* gas-phase reaction Al(CH3CH(CH3)O)(CH3)2 + Si(NH2)(OSiH3)3 → Al(NHSi(OSiH3)3)(CH3)2 + CH3CH(CH3)OH, second reactant: a molecular model of an amino group on oxide; surface modeled: silicon oxynitride: ωB97M-V//ωB97X-D3(BJ) (remark: not checked against measurements; the pair has a much lower bound form, so the molecule may stay on the site instead; the new group bends back onto the metal, which a surface may not allow) enthalpy change of the reaction at 298 K 27.0 kJ/mol, ΔG_rxn (100 °C, 1 bar) 44.4 kJ/mol, ΔG_rxn (200 °C, 1 bar) 48.0 kJ/mol, ΔG_rxn (300 °C, 1 bar) 51.4 kJ/mol, ΔG_rxn (400 °C, 1 bar) 54.7 kJ/mol
* boron-doped germanium (Fd-3m) with a substitutional dopant concentration of 8.1×10²⁰ cm⁻³ (1.85 at.%), periodic dopants in the neutral charge state, undoped r2SCAN lattice vectors, spin-orbit effects omitted, bottom of the conduction band taken at L: LAK on r2SCAN geometries (remark: not checked against measurements) Fermi level position below the valence band maximum 0.351 eV, Fermi level position below the conduction band minimum 1.067 eV
* aqueous cleavage of the Si-F bond of Si(OSiH3)2(OH)-F (a cluster model of fluorinated SiO2) by acid hydrolysis with H3O⁺, with 3 extra explicit water molecules and 1 M etchant, via an associative route: ωB97M-V/C-PCM//B3LYP-D4 (remark: this method missed its lab check; the change with temperature is unreliable; probably too high, as the hydronium must stay beside the bond) log₁₀(k_TST/s⁻¹) per bond (80 °C, [etchant] = 1 M) -2.7, log₁₀(k_TST/s⁻¹) per bond (160 °C, [etchant] = 1 M) -1.6
* Y/Nb co-substituted Pca2₁ ZrO2 (Y on 12.5% of cation sites, Nb on 12.5% of cation sites), zero stress, single Zr24Y4Nb4O64 SQS, single domain, axis 1 ∥ long axis, axis 3 ∥ P (fluorite reference): PBEsol (remark: not checked against measurements) piezoelectric modulus e33 -1.84 C m⁻², piezoelectric modulus e31 -2.08 C m⁻², piezoelectric modulus e32 -1.99 C m⁻², piezoelectric modulus e15 -0.32 C m⁻², piezoelectric modulus e24 0.87 C m⁻²
* otherwise clean Si(001)-2×1, with one C atom in the nearest like top site that isn't bonded to the site, reaction SiH2* → SiH* + H* (decomposition of an adsorbed fragment; the group's H moves to a surface Si atom that is two bonds from its site) bridging the two atoms of one dimer (Si and Si), 2.36 nm² cell: rev-vdW-DF2//r2SCAN+rVV10 (remark: not checked against measurements) energy of reaction to the product, lowest-energy site found -0.34 eV
* amorphous ternary oxide containing indium and zinc in a mole ratio of 1 to 1, O atom (neighbours Zn at 1.92 Å (which has 4 O), Zn at 2.02 Å (4 O), Zn at 2.07 Å (4 O), In at 2.16 Å (5 O)), undefected host, quenched structure no. 1: r2SCAN ΔSCF (remark: not checked against measurements; a learned potential made the glass) O 1s chemical shift in binding energy, referenced to the average of all O sites in the defect-free film 0.41 eV
* Ne + Se system (two neutral atoms in free space), head-on impact, CM-frame energies, lowest electronic state obtained: scalar-relativistic r2SCAN (remark: not checked against measurements) minimum internuclear distance at a collision energy of 1000 eV 0.4399 Å, minimum internuclear distance at a collision energy of 3000 eV 0.2888 Å
* hydroxylated monoclinic HfO2(-111), with 2.3 terminal OH and 2.3 bridging OH per nm², O atom (bonded to C and Hf, and to Hf of the surface; one of 2 alike) of intact adsorbed Hf(OMe)4, coverage 0.76 per nm²: HSE06 ΔSCF on r2SCAN+rVV10 geometries (remark: not checked against measurements; a bond of the surface opens) O 1s core-level shift with respect to O bound to C and Hf in gaseous hafnium tetramethoxide -0.38 eV
* the reaction Co(EtCp)* → Co* + (EtCp)* on Co(0001): rev-vdW-DF2 (remark: the saddle has no imaginary mode on a rigid slab) Co-C bond length in the transition state (breaking bond) 2.71 Å, transition-state net Bader charge of the adsorbate -0.47 e, ΔZPE‡ (forward) -0.11 eV
* O-site F in amorphous In-Zn mixed oxide ([In]:[Zn] = 1:3), fourfold oxygen site, Zn–O bonds of 1.92, 1.96, 1.99 and 2.02 Å before substitution, ε_F at the CBM, ½F2 and ½O2 as references: HSE06 (relaxed in HSE06) (remark: a learned potential made the glass; not checked against measurements; one site in one model; includes a lasting rearrangement of the glass) E^f (q = +1) -1.60 eV, E^f (q = -1) 1.07 eV
* OH-covered am-InGaZnO4 in a rearranged geometry, with 1.7 × 10¹⁴ OH/cm² replaced by F, periodic surface cell, 1.16 nm² in area: RPBE//r2SCAN+rVV10 (remark: one patch of a glass that a learned potential made) surface-modification-induced change in vacuum level relative to the electrostatic potential at the slab center 0.51 eV
* lone cesium atom on a free-standing one-layer 1H-MoS2 membrane with one missing S atom in the top face: r2SCAN+rVV10 (remark: not checked against measurements) through-layer migration barrier for an atom landing on the upper face, relative to its landing site 11.98 eV, activation energy for passing through the sheet from below, starting from the landing site 11.62 eV